{"compound": "SiO₂/Si(001) interface at a compressive biaxial strain of 1.5%", "system": "Si atom (bonded to 4 O at 1.61 to 1.62 Å; bonded to the added O; 3.4 Å into the amorphous SiO2 from the interface) at interstitial O (charge -1; spin moment 1 μB; 4.1 Å into the amorphous SiO2 from the interface) in a stack", "method": "HSE06 ΔSCF", "remark": "atoms' shifts narrowly missed their lab check; one small model of the interface; the mean of any spin-split line; includes a wider rearrangement of the stack; atoms move off their sites; a lower structure may be missing; the frozen core made Si's shifts 12% too large in test molecules; not converged with the cell's size", "Si 2p chemical shift relative to the same atom in the absence of the defect [eV]": -0.42}